## Al2SiSe (I-42d), (110) surface, 4.0 Å film
DFT (LDA) results
electron affinity: 4.2 eV